Calculated properties

crystal	system	method	remark	O K-edge XANES onset energy at σ = 0.25 Mb [eV]	E_centroid (O K-edge XAS, 528–548 eV) [eV]	O K-edge XANES peak energy (peak 1 of 2) [eV]	energy of the 2nd of 2 maxima in the oxygen K-edge X-ray absorption spectrum [eV]
non-crystalline InGaZnO4 formed by cooling at 3 kelvin per picosecond	O atom (neighbours Ga at 1.84 Å (which has 4 O), Ga at 1.85 Å (5 O), Zn at 2.04 Å (4 O)), defect-free, quenched sample 4, 1 eV broadening, energy scale calibrated to ZnO's measured peak	r²SCAN with a full core hole	such values missed their lab check; a learned potential made the glass	532.99	538.35	535.3	537.2